DFT results

β-Si3N4, vacancy–germanium complex (V_{N}–Ge_{Si}), charge -2, spin 1/2, on the N site with 3 Si at a mean 1.74 Å, about Cs symmetry, nucleus: N with 3 Si at 1.73 to 1.74 Å, 3.52 Å from the atom with the most spin, mean of 2 alike by DD-PBE0 on HSE06 geometries → isotropic ¹⁴N hyperfine coupling a 1.52 MHz, axial ¹⁴N hyperfine coupling b (A∥ = a + 2b) 0.40 MHz, quadrupole coupling eQVzz/h of ¹⁴N -2.28 MHz, net spin on the atom (in its Voronoi cell) 0.011 electrons
wurtzite AlN (P63mc), vacancy of Al, charge 0, spin 3/2, about C3v symmetry, nucleus: N with 3 Al at 1.86 to 1.88 Å, with the most spin, mean of 3 alike by DD-PBE0 on HSE06 geometries → isotropic ¹⁴N hyperfine coupling a 10.3 MHz, axial ¹⁴N hyperfine coupling b (A∥ = a + 2b) 10.8 MHz, quadrupole coupling eQVzz/h of ¹⁴N 4.70 MHz, net spin on the atom (in its Voronoi cell) 0.707 electrons
sinoite (Si2N2O), iron substituting for silicon, charge +1, spin 3/2, about C1 symmetry, nucleus: N with 2 Si at 1.76 to 1.77 Å and 1 Fe at 1.79 Å, 1.79 Å from the atom with the most spin by r2SCAN on HSE06 geometries (remark: the ground state is unsure; in a test radical the isotropic part was over 25% off the all-electron value) → isotropic ¹⁴N hyperfine coupling a 1.38 MHz, axial ¹⁴N hyperfine coupling b (A∥ = a + 2b) -2.61 MHz
wurtzite GaN (P63mc), interstitial N, charge 0, spin 1/2, about Cs symmetry, nucleus: N with 1 N at 1.34 Å and 2 Ga at 1.89 Å, part of the defect, 1.34 Å from the atom with the most spin by HSE06 hybrid DFT → isotropic ¹⁴N hyperfine coupling a 2.81 MHz, axial ¹⁴N hyperfine coupling b (A∥ = a + 2b) 12.0 MHz, quadrupole coupling eQVzz/h of ¹⁴N -5.24 MHz, field-gradient asymmetry η 0.33, net spin on the atom (in its Voronoi cell) 0.199 electrons, net s spin on the atom (in its PAW sphere) 0.003 electrons